Calculations on Cl_O in amorphous In-Ga-Zn-O (In:Ga:Zn = 2:1:2) (O site, bond lengths before defect formation: 1.80 Å to Ga, 1.96 Å to Zn, 2.10 Å to In, ε_F at CBM, vs. ½Cl2 and ½O2) with r2SCAN (remark: a learned potential made the glass; not checked against measurements; one site in one model; in a larger cell the conduction band may take its electrons) yield an E_f (q = -1) of 5.90 eV.
Calculations on carbon ad-atom on a single freestanding sheet of 2H-phase MoSe2 with rev-vdW-DF2 (remark: a further charge may be stable) yield a charge state with the lowest formation energy at midgap E_F of 0.00 e.
With ωB97M-V/SMD//B3LYP-D4, we obtain for the aqueous cleavage of the Si-Si bond of SiH2(OH)-SiH2CH3 (a cluster model of carbon-doped silicon) by water (3 further explicit waters, in pure water, direct path with no adduct) (remark: this method missed its lab check; the change with temperature is unreliable) a ΔG‡(80 °C, largest rise from reactants or any earlier minimum) of 138.4 kJ mol⁻¹, a log10 of the Eyring rate constant per bond (s⁻¹) in pure water at 80 °C of -7.6, a ΔG‡(160 °C, largest rise from reactants or any earlier minimum) of 150.8 kJ mol⁻¹ and a log10 of the Eyring rate constant per bond (s⁻¹) in pure water at 160 °C of -5.2.
Calculations on N-segregated Ru(0001)/3C-SiC(111) coincidence interface, Si-terminated (solute coverage 1 atom per 0.76 nm², 4:3 coincidence cell, 30° rotation, SiC strained 1.4% and 1.4%) with RPBE (remark: the same calculation in r2SCAN missed its lab check; an idealized interface, with no sites tried inside the SiC; includes a transfer of charge that parted faces wouldn't have) yield an effect of solute on work of separation, per solute atom, Rice-Wang (positive = cohesion-enhancing, negative = embrittling), SiC-side fracture surface carrying the solute of -1.28 eV.
Calculations on the reaction Al(C2H5)2(Cp)* → Al(C2H5)(Cp)* + C2H5* on Al-terminated Al3Ti(110) with harmonic transition-state theory on r2SCAN+rVV10//rev-vdW-DF2 (remark: the same calculation in rev-vdW-DF2 missed its lab check on barriers; the barrier may be far too high, as the path may not begin at the reactant's lowest pose; the saddle is mainly another motion than the bond's breaking) yield a log10 of the rate constant of the forward reaction in s⁻¹ at 200 °C of 6.3, a log10 of the rate constant of the forward reaction in s⁻¹ at 300 °C of 7.6, a log10 of the rate constant of the forward reaction in s⁻¹ at 400 °C of 8.4, a base-10 logarithm of the per-site reverse rate constant in s⁻¹ at 300 °C and unit coverages of 3.9 and a log₁₀ of the surface reaction probability per collision from the gas phase at 300 °C of -1.6.
Calculations on the surface reaction AlHI_ads → AlI_ads + H_ads on single-crystal Mo(110) with RPBE//rev-vdW-DF2 (remark: this method puts whole depositions too far uphill; an adsorbate has partly split) yield a reaction energy with each species adsorbed separately of -0.24 eV.
Calculations on the aqueous cleavage of the Si-N bond of SiH-NH at a corner of the cage Si4(NH)6, whose other corners bear H (a cluster model of silicon nitride) by HF (3 further explicit waters, etchant at 1 mol/L, associative path) with r2SCAN-D4/SMD//B3LYP-D4 (remark: this method missed its lab check; the change with temperature is unreliable; ωB97M-V's Si-N barriers are far below those from measured etch rates) yield a log10(k_Eyring/s⁻¹) per bond at 80 °C with 1 mol/L etchant of 8.7.
With r2SCAN, we obtain for monoclinic (P21/c) Hf0.5Zr0.5O2 (clamped to the polar phase's (011) plane at +3% biaxial strain, in its own lowest orientation, one quasi-random Hf16Zr16O64 cell) (remark: not checked against measurements) a shortest edge length of the pseudo-cubic unit cell of 4.923 Å, an intermediate edge length of the pseudocubic cell of 5.076 Å and a long-axis lattice parameter of the pseudocubic cell of 5.425 Å.